First-principles data

compound; system; method; remark; segregation energy from the film's middle (negative if favorable) [eV per Mg]
a free-standing (100) film of 6 cation layers cut from polar orthorhombic (Pca21) Hf0.5Zr0.5O2; polar axis c, Hf and Zr in alternate planes, 1×2 cell, bare, doped with 1 Mg for Hf and 1 O vacancy per 51 Å² cell, dopants in the outermost cation layer at the face with the lower vacuum level before doping; LDA on r²SCAN+rVV10 geometries; "the same calculation in r2SCAN+rVV10 missed its lab check; the doped film is only metastable with the dopants in the middle; includes a rearrangement of a face with the dopants in the middle"; -1.436
free-standing wz-ZnO(0001) (bulk space group P6_3mc, thickness of 7 cation layers); 2×2 cell, with 2 × (OH⁻ added on the positive face and H⁺ added on the negative face), doped with 1 Mg for Zn per 36 Å² cell, dopants in the outermost cation layer at the polarization's negative face; PBEsol on r²SCAN+rVV10 geometries; the same calculation in r2SCAN+rVV10 missed its lab check; 0.041
free-standing α-Al₂O₃(0001) slab (corundum, R3̄c) with 7 cation layers; indexed on a 4.8 × 4.8 × 13.0 Å cell, 2×2 cell, bare, doped with 2 Mg for Al and 1 O vacancy per 78 Å² cell, dopants in the outermost cation layer; one-shot HSE06 on r²SCAN+rVV10 orbitals and geometries; the same calculation in r2SCAN+rVV10 missed its lab check; -0.454